{"formula": "antifluorite Li2O", "xc": "DFT (PBEsol)", "E_form [eV/atom]": -1.87, "measured": "formation enthalpy = -142.6 kcal/mol (anti-fluorite, 298 K)"}
{"formula": "Fe2O3", "sg": "No. 5", "xc": "DFT (PBE)", "E_form [eV/atom]": -1.25, "measured": "Fe2O3 (R-3c): formation enthalpy = -824.2 kJ/mol"}
{"formula": "LuPaIr2", "sg": "P21/c", "xc": "DFT (r2SCAN)", "E_form [eV/atom]": -1.01}
{"formula": "portlandite (Ca(OH)2)", "xc": "DFT (PBE)", "E_form [eV/atom]": -1.89, "measured": "formation enthalpy = -986.09 kJ/mol, or -2.044 eV/atom (single crystal, 298.15 K, solution calorimetry)"}
{"formula": "YAuO2", "sg": "No. 194", "xc": "DFT (PBE)", "E_form [eV/atom]": -2.25}
{"formula": "LuOI", "sg": "No. 129", "xc": "r²SCAN+D4", "E_form [eV/atom]": -2.95}
{"formula": "CaLa6Zr6F44", "sg": "No. 146", "xc": "PBE0", "E_form [eV/atom]": -4.11}
{"formula": "ClF3", "sg": "P1", "xc": "r²SCAN+rVV10", "E_form [eV/atom]": -0.69}
{"formula": "BeScNS", "sg": "P63mc", "xc": "r²SCAN+rVV10", "E_form [eV/atom]": -1.69}
{"formula": "LiCaP", "sg": "No. 189", "xc": "DFT (PBE)", "E_form [eV/atom]": -1.06}
{"formula": "BaPb(OH)6", "sg": "P3", "xc": "DFT (r2SCAN)", "E_form [eV/atom]": -1.34}
{"formula": "Na3OsO6", "sg": "No. 4", "xc": "DFT (r2SCAN)", "E_form [eV/atom]": -1.35}
{"formula": "BaSrHf2O6", "sg": "No. 51", "xc": "DFT (r2SCAN)", "E_form [eV/atom]": -3.64}
{"formula": "Rb3IO5", "sg": "No. 63", "xc": "hybrid DFT (HSE06)", "E_form [eV/atom]": -1.08}
{"formula": "UPt2AlSi", "sg": "P4/nmm", "xc": "DFT (r2SCAN)", "E_form [eV/atom]": -0.98}
{"formula": "Fr2LiOs(CN)6", "sg": "No. 225", "xc": "r²SCAN+rVV10", "E_form [eV/atom]": -0.21}
{"formula": "KAlH4", "sg": "I41/amd", "xc": "hybrid DFT (HSE06)", "E_form [eV/atom]": -0.23, "measured": "KAlH4 (Pnma): formation enthalpy = -183.7 kJ/mol (single crystal, 298 K)"}
{"formula": "Tl2LuYO4", "sg": "P3m1", "xc": "HSE06+D3", "E_form [eV/atom]": -2.51}
{"formula": "Rb2TlSb3", "sg": "No. 160", "xc": "r²SCAN+rVV10", "E_form [eV/atom]": -0.38}
{"formula": "MgBe(SO4)2", "sg": "No. 5", "xc": "DFT (r2SCAN)", "E_form [eV/atom]": -2.01}
{"formula": "orthorhombic ZnGeN2", "sg": "Pna21", "xc": "hybrid DFT (HSE06)", "E_form [eV/atom]": -0.26}
{"formula": "Cs2LiRhCl6", "sg": "No. 164", "xc": "r²SCAN+rVV10", "E_form [eV/atom]": -1.82}
{"formula": "Rb2CrBr4", "sg": "No. 14", "xc": "r²SCAN+rVV10", "E_form [eV/atom]": -1.55}
{"formula": "NaRh2As2", "sg": "No. 139", "xc": "r²SCAN+rVV10", "E_form [eV/atom]": -0.59}